Calculated properties

At the r2SCAN level, a self-trapped electron in BaZrF6 (Cmme) shows a self-trapping energy of 1.44 eV, a trap level below the conduction band edge of 2.98 eV, a strain energy of the distorted lattice of 1.54 eV and a hopping barrier of 0.42 eV.